First-principles data

Crystal & Space group & Theory & Result \\
\hline
FeRbF$_{6}$ & No. 166 & PBEsol & isotropic shear modulus μ (Hill approximation) 6.58 GPa; Hill Young's modulus E$_{H}$ 17.29 GPa; elastic modulus C$_{11}$ 26.80 GPa; elastic modulus C$_{12}$ 11.48 GPa; elastic modulus C$_{13}$ 7.05 GPa; elastic modulus C$_{33}$ 34.07 GPa \\
Pt$_{6}$YSb & No. 123 & MACE-MPA-0 (machine-learned potential) & isotropic shear modulus μ (Hill approximation) 47.35 GPa; Hill Young's modulus E$_{H}$ 131.5 GPa; elastic modulus C$_{11}$ 268.9 GPa; elastic modulus C$_{12}$ 154.1 GPa; elastic modulus C$_{13}$ 169.6 GPa; elastic modulus C$_{33}$ 250.7 GPa \\
Sn$_{2}$ZnMgAs$_{4}$ & No. 82 & PBEsol & isotropic shear modulus μ (Hill approximation) 25.93 GPa; Hill Young's modulus E$_{H}$ 67.35 GPa; highest zone-center phonon frequency of the computed cell 302.0 cm^-1; ΔH$_{mix}$ relative to ZnSnAs$_{2}$ (I-42d) and MgSnAs$_{2}$ (I-42d) 7.603 meV atom⁻¹; ν (Hill average) 0.299; longitudinal wave speed c$_{L}$ in a polycrystal 4.268 km/s \\
Ga$_{5}$InP$_{6}$ & No. 25 & PET-OMat-S (machine-learned potential) & isotropic shear modulus μ (Hill approximation) 43.98 GPa; Hill Young's modulus E$_{H}$ 109.6 GPa; ν (Hill average) 0.246; empirical-model Hv 6.640 GPa; longitudinal wave speed c$_{L}$ in a polycrystal 5.622 km/s; transverse wave speed c$_{T}$ in a polycrystalline solid 3.261 km/s \\
Sn$_{3}$Ba$_{4}$O$_{10}$ & No. 139 & PBEsol & isotropic shear modulus μ (Hill approximation) 73.17 GPa; Hill Young's modulus E$_{H}$ 184.9 GPa; elastic modulus C$_{11}$ 242.5 GPa; elastic modulus C$_{12}$ 70.10 GPa; elastic modulus C$_{13}$ 77.76 GPa \\
Ti$_{3}$ZrS$_{8}$ & No. 166 & PBEsol & isotropic shear modulus μ (Hill approximation) 31.08 GPa; Hill Young's modulus E$_{H}$ 77.17 GPa; highest zone-center phonon frequency of the computed cell 371.9 cm^-1; ν (Hill average) 0.241; longitudinal wave speed c$_{L}$ in a polycrystal 5.124 km/s; transverse wave speed c$_{T}$ in a polycrystalline solid 2.992 km/s \\
KRbCsP & No. 216 & PET-MAD-S 1.6+D3(BJ) (machine-learned potential) & isotropic shear modulus μ (Hill approximation) 2.39 GPa; Hill Young's modulus E$_{H}$ 6.88 GPa; elastic modulus C$_{11}$ 21.32 GPa; elastic modulus C$_{12}$ 17.95 GPa; elastic modulus C$_{44}$ 3.02 GPa; ν (Hill average) 0.440 \\
V6Zn2C & I4/mmm & PET-OMat-S (machine-learned potential) & isotropic shear modulus μ (Hill approximation) 61.49 GPa; Hill Young's modulus E$_{H}$ 165.2 GPa; ν (Hill average) 0.343; longitudinal wave speed c$_{L}$ in a polycrystal 6.349 km/s; transverse wave speed c$_{T}$ in a polycrystalline solid 3.102 km/s; θ$_{D}$^el 441.8 K \\